amorphous SiO2 with 4.1 OH per 100 Å² of surface, reaction O-H* + HfCpCl3 → O-HfCl3* + CpH (HfCpCl3 = trichloro(cyclopentadienyl)hafnium), cell footprint 1.45 nm² by rev-vdW-DF2//r2SCAN+rVV10 (remark: r2SCAN+rVV10 missed its lab check on barriers; one patch of a glass that a learned potential made; the adsorbed and transition states count from slightly different forms of the surface; the reference surface relaxed to a lower form; the slab has a lower form) -> ΔE‡ (from the adsorbed state) 1.02 eV
CuAl2 (space group I4/mcm), randomly placed Al atoms on Cu sites, 2.9 per 100 lattice sites, or 9% of the Cu sites, atoms at rest, averaged over directions by LDA + Kubo-Greenwood on PBEsol geometries (remark: not checked against measurements; the extrapolation to zero broadening is over 20% unsure; may be somewhat high, as the method gives the perfect crystal a resistivity too) -> ρ0 2.9 μΩ·cm, concentration-normalised residual resistivity of the defects 1.0 μΩ cm per % of sites
oxygen vacancy in amorphous In–Ga–O (In:Ga = 1:2), realization no. 3 of the 180-atom cell by r2SCAN + transition-state theory (remark: a learned potential made the glass; not checked against measurements) -> log₁₀(D / cm² s⁻¹) at 100 °C for EF = E_CBM, including trapping at q = 0 -14.8, log₁₀(D / cm² s⁻¹) at 200 °C for EF = E_CBM, including trapping at q = 0 -11.8, log₁₀(D / cm² s⁻¹) at 300 °C for EF = E_CBM, including trapping at q = 0 -9.9, log₁₀(D / cm² s⁻¹) at 400 °C for EF = E_CBM, including trapping at q = 0 -8.6
Ru(0001) (clean surface), reaction [C2H3O2]* + Hf(MeCp)2Me(OMe) → Me* + [C2H3O2]Hf(MeCp)2(OMe)* (Hf(MeCp)2Me(OMe) = methoxo(methyl)bis(methylcyclopentadienyl)hafnium) at a full inhibitor layer of acetic acid (bound by AcOH → C2H3O2* + ½ H2; 7.6 per nm²), less one molecule per cell,, cell footprint 1.57 nm² by r2SCAN+rVV10 (remark: not checked against measurements; a higher saddle may lie on the way; an unconfirmed saddle) -> apparent activation energy relative to the separated reactants 1.64 eV, ΔE‡ (from the adsorbed state) 2.26 eV